| crystal | symmetry | system | method | remark | result |
|---|---|---|---|---|---|
| Zr<sub>2</sub>Sn<sub>3</sub>S<sub>3</sub>Se<sub>7</sub> | P1, #1 | neutral V<sub>Se</sub> (site 4 of 7), 30-atom cell, from the pure elements | rev-vdW-DF2 | doubtful: it includes the strain energy of another functional's geometry | defect formation energy 0.77 eV |
| niobium chromium silicide (Nb<sub>4</sub>CrSi<sub>3</sub>) | I4/mcm, #140 | (101) slab, 8.8 Å film | HSE06 | doubtful: it includes the strain energy of another functional's geometry | surface energy 2.53 J/m² |
| Y5Pd4Ga | P4/mmm | (110) surface, 4.9 Å film | r2SCAN | - | calculated band gap 0.00 eV |
| (001)-oriented intermetallic Sr<sub>2</sub>Pb surface | Pnma, #62 | 20.2 Å film | TASK | - | electron affinity 1.39 eV |
| HgZn2SSe2 | P3m1 | neutral S-on-Se antisite (next to 1 Hg and 3 Zn), 24-atom cell, from the pure elements | PBEsol | - | defect formation energy -0.15 eV |
| cesium potassium palladium hydride (CsKPdH<sub>4</sub>) | I-4m2, #119 | (100) slab, 15.2 Å film | HSE06 | - | distance between the film's outermost nuclei 13.94 Å; shortest distance between two atoms 1.628 Å |
| (110)-oriented SrSiAs<sub>2</sub> surface | I-42d, #122 | 7.5 Å film | HSE06 | - | electron affinity 2.55 eV |
| intermetallic Pt<sub>3</sub>Al | Pm-3m, #221 | Ge<sub>Al</sub>, 1 in 8 | HSE06 | - | substitution energy 1.67 eV |
| Chevrel-phase Mo<sub>6</sub>BiSe<sub>8</sub> | - | Ti<sub>Mo</sub>, 1 in 12 | HSE06 | doubtful: the cells may differ in a second way, such as a distortion that only some of them made, so their differences needn't come from the stated change | substitution energy -1.23 eV |
| (100)-oriented intermetallic LiSrBi surface | Pnma, #62 | 16.2 Å film | HSEsol | doubtful: the cells may differ in a second way, such as a distortion that only some of them made, so their differences needn't come from the stated change | calculated band gap 0.91 eV |
| zirconium tungsten titanium carbide (Zr<sub>2</sub>WTi<sub>2</sub>C<sub>5</sub>) | R3m, #160 | neutral V<sub>W</sub>, 40-atom cell, from the pure elements | HSE06 | doubtful: it includes the strain energy of another functional's geometry | defect formation energy 4.94 eV |
| barium tungsten oxide (BaWO<sub>4</sub>) | P2<sub>1</sub>/m, #11 | Se<sub>O</sub> (site 2 of 3), 1 in 16 | WC | doubtful: it includes the strain energy of another functional's geometry | substitution energy 3.21 eV |